compound & symmetry & case & measured & theory & remark & computed E$_g$ [eV] \\
\hline
Ag$_2$SbAlSe$_4$ & Ama2, #40 & - & - & B1WC & - & 0.57 \\
thoreaulite (Ta$_2$SnO$_6$) & - & (010) in-plane biaxial strain of -4.5%, no out-of-plane cell relaxation & - & DD-RSH-CAM & - & 3.06 \\
Cd$_6$SnS$_3$Se$_4$ & Cm, #8 & - & - & HSE06 hybrid DFT & doubtful & 0.42 \\
W2Ru5 & R-3m & +2.4% biaxial strain in the (0001) plane, other dimensions held & - & HSE06 hybrid DFT & - & 0.00 \\
ZnCdTe$_2$ & P$\bar{4}$m2, #115 & - & - & HSE06 hybrid DFT & - & 1.76 \\
D019 WIr$_3$ & - & ε$_{biax}$ = +1.6% in the (11$\bar{2}$0) plane & - & HSE06 hybrid DFT & - & 0.00 \\
cubic perovskite NaNbO$_3$ & - & - & band gap = 3.29 eV (cubic perovskite) & SCAN0 & - & 4.07 \\
CaSeO4 & I41/a & - & - & HSE06@PBE & - & 5.65 \\